{"compound": "low quartz (silicon(IV) oxide)", "system": "Al_{Si} center, charge +1, spin 1, about C2 symmetry, nucleus: Si with 4 O at 1.60 to 1.61 Å, 3.73 Å from the atom with the most spin, mean of 2 alike", "method": "HSE06 hybrid DFT", "remark": "HSE06, which gave the structure, may spread the hole too far; the isotropic part lacks core polarization", "isotropic part of the ²⁹Si hyperfine tensor [MHz]": 1.94, "axial component b of the ²⁹Si hyperfine tensor (A∥ = a + 2b) [MHz]": -0.27}
{"compound": "diamond cubic Si", "space_group": "Fd-3m", "system": "interstitial vanadium (V, which isn't a vacancy), charge +2, spin 3/2, about Td symmetry, nucleus: Si with 4 Si at 2.36 to 2.42 Å and 1 V at 2.76 Å, 2.76 Å from the atom with the most spin, mean of 6 alike", "method": "HSE06 hybrid DFT", "remark": "the isotropic part lacks core polarization", "isotropic part of the ²⁹Si hyperfine tensor [MHz]": -0.15, "axial component b of the ²⁹Si hyperfine tensor (A∥ = a + 2b) [MHz]": -2.96}
{"compound": "4H-carborundum", "space_group": "P63mc", "system": "O_{C}–O_{i} center, 4H polytype, charge +1, spin 1/2, on the hexagonal site of C, about Cs symmetry, nucleus: Si with 4 C at 1.87 to 1.89 Å, 2.98 Å from the atom with the most spin", "method": "DD-PBE0 on HSE06 geometries", "remark": "this charge is never the stable one; the isotropic part lacks core polarization", "isotropic part of the ²⁹Si hyperfine tensor [MHz]": -28.6, "axial component b of the ²⁹Si hyperfine tensor (A∥ = a + 2b) [MHz]": -2.90}
{"compound": "disilicon dinitride oxide", "space_group": "Cmc21", "system": "Zn_{Si} center, charge -1, spin 1/2, about C1 symmetry, nucleus: Si with 1 O at 1.62 Å and 3 N at 1.71 to 1.73 Å, 1.73 Å from the atom with the most spin, the lower in isotropic coupling's size of 2 such", "method": "DD-PBE0 on HSE06 geometries", "remark": "the isotropic part lacks core polarization", "isotropic part of the ²⁹Si hyperfine tensor [MHz]": 29.4, "axial component b of the ²⁹Si hyperfine tensor (A∥ = a + 2b) [MHz]": 0.30}
{"compound": "beta-trisilicon tetranitride", "system": "Sb_{N} center, charge -1, spin 1/2, on the N site with 3 Si at a mean 1.74 Å, about Cs symmetry, nucleus: Si with 4 N at 1.73 to 1.74 Å, 4.59 Å from the atom with the most spin", "method": "DD-PBE0 on HSE06 geometries", "remark": "this charge is never the stable one; the isotropic part lacks core polarization", "isotropic part of the ²⁹Si hyperfine tensor [MHz]": -56.2, "axial component b of the ²⁹Si hyperfine tensor (A∥ = a + 2b) [MHz]": -3.41}